Computed values

## BaSrBiTaO6 in Cm
PBEsol results
calculated band gap: 2.4 eV